MACE-MPA-0 (machine-learned potential) predicts that the (100) surface plane of Cd3SeTe2 (Imm2) (4.5 Å film) has a surface energy of 0.16 J/m².

PBEsol predicts that the (11-20) surface plane of titanium aluminide (P-6m2) (8.6 Å film) (remark: doubtful: it includes the strain energy of another functional's geometry) has a surface energy of 1.77 J/m².

PET-OMAD-S (machine-learned potential) gives the (11-20) surface plane of GePbCSn (P3m1) (4.0 Å film) (remark: doubtful) a surface energy of 0.52 J/m².

LDA (VWN) predicts that the (111) surface of CoPd3 (Pm-3m) (6.7 Å film) (remark: doubtful: it includes the strain energy of another functional's geometry) has a surface energy of 1.94 J/m².

PBEsol predicts that the (010) surface plane of HfTiS4 (Pc) (6.0 Å film) (remark: doubtful: it includes the strain energy of another functional's geometry) has a surface energy of 0.51 J/m².

MEAM (force field) predicts that the (100) surface plane of D022 VPd3 (3.8 Å film) has a surface energy of 2.16 J/m².

PBE predicts that the (110) surface plane of Sc2Ta2GaAs (F222) (9.1 Å film) has a surface energy of 1.65 J/m².

PW91 gives the (11-20) surface of Li2TaSbO6 (R-3) (5.2 Å film) (remark: doubtful: it includes the strain energy of another functional's geometry) a surface energy of 0.94 J/m².

MACE-MPA-0 (machine-learned potential) predicts that the (101) surface of CsMn2P2 (I4/mmm) (3.7 Å film) has a surface energy of 0.90 J/m².

PBEsol predicts that the (110) surface of Ru2Cu3Al5 (C2/m) (7.9 Å film) has a surface energy of 1.92 J/m².

LDA gives the (001) surface plane of niobium (9.8 Å film) a surface energy of 2.74 J/m². As measured, Nb (Im-3m) has a mean surface energy of 2.1 J/m² (high temperature, near melting point).

r2SCAN+rVV10 gives the (100) surface of Co2NiSi6 (I4/mmm) (7.5 Å film) (remark: doubtful: it includes the strain energy of another functional's geometry) a surface energy of 2.07 J/m².

rigid-ion Morse (force field) gives the (110) surface plane of Mg3ZnO4 (P4/mmm) (4.2 Å film) a surface energy of 1.07 J/m².

PBEsol+D3(BJ) predicts that the (110) surface plane of chalcopyrite lithium indium diselenide (8.4 Å film) (remark: doubtful: it includes the strain energy of another functional's geometry) has a surface energy of 0.69 J/m².

RPBE predicts that the (0001) surface of hcp Cd (P63/mmc) (15.9 Å film) has a surface energy of 0.12 J/m². In experiments on Cd (phase not stated), the mean surface energy is 0.675 J/m² (563 to 573 K).

PET-OMAD-S (machine-learned potential) predicts that the (010) surface plane of MgZnO2 (Cmmm) (11.8 Å film) has a surface energy of 3.24 J/m².

r2SCAN+D3(BJ) gives the (11-20) surface plane of strontium disilicide (R-3m) (7.8 Å film) (remark: doubtful: it includes the strain energy of another functional's geometry) a surface energy of 1.13 J/m².

PBEsol gives the (001) surface plane of tetragonal sodium borohydride (P42/nmc) (14.5 Å film) a surface energy of 0.16 J/m².

r2SCAN predicts that the (001) surface plane of MoRuNi (C2/m) (12.0 Å film) has a surface energy of 3.08 J/m².

MACE-MPA-0 (machine-learned potential) gives the (100) surface plane of Mg2ZnO3 (P21/m) (10.2 Å film) a surface energy of 2.08 J/m².

MACE-MPA-0+D3(BJ) (machine-learned potential) predicts that the (100) surface plane of In5P2As2Sb (I-4m2) (6.5 Å film) has a surface energy of 0.67 J/m².

PBEsol+D3(BJ) predicts that the (11-20) surface plane of GaAl2As2P (P3m1) (7.9 Å film) (remark: doubtful: it includes the strain energy of another functional's geometry) has a surface energy of 1.07 J/m².

LDA predicts that the (010) surface of FeB-type TiSi (Pnma) (7.2 Å film) (remark: doubtful: it includes the strain energy of another functional's geometry) has a surface energy of 2.29 J/m².

MACE-MPA-0 (machine-learned potential) predicts that the (100) surface plane of CoCuAl (I4mm) (4.3 Å film) has a surface energy of 1.94 J/m².

PBEsol gives the (110) surface of PdSe2 (Pa-3) (9.0 Å film) a surface energy of 0.67 J/m².

PET-MAD-S 1.6 (machine-learned potential) gives the (010) surface plane of Cu2Al3 (C2/m) (17.5 Å film) a surface energy of 1.30 J/m².

PET-OMAD-S (machine-learned potential) predicts that the (010) surface plane of In3Ga2As5 (Cm) (4.2 Å film) has a surface energy of 0.48 J/m².

PET-MAD-S 1.6+D3(BJ) (machine-learned potential) gives the (110) surface plane of calcium selenite (Pnma) (7.8 Å film) a surface energy of 0.69 J/m².

PBE gives the (001) surface plane of α-tungsten disilicide (7.9 Å film) a surface energy of 2.42 J/m².

non-SCC DFTB+LJ (tight binding) predicts that the (10-10) surface of w-BN (P63mc) (4.4 Å film) has a surface energy of -1.21 J/m².

PBE predicts that the (11-20) surface plane of dicalcium nitride (R-3m) (7.1 Å film) has a surface energy of 0.96 J/m².

PBEsol predicts that the (11-20) surface of In5As4Sb (R3m) (8.7 Å film) has a surface energy of 0.48 J/m².